Tl4Ga4SSe7 (space group Pm), +1% biaxial strain in the (001) plane by r2SCAN+rVV10 -> E(ε) − E(0) 1.501 meV atom⁻¹, average in-plane normal stress (+ tensile, − compressive) 0.847 GPa
rhombohedral anhydrous lithium hydroxide (LiOH) (space group R3m, No. 160), uniaxially strained by -4.5% along [0001] by SevenNet-l3i5 (machine-learned potential) -> E(ε) − E(0) 4.352 meV atom⁻¹, uniaxial normal stress (compression negative) -3.684 GPa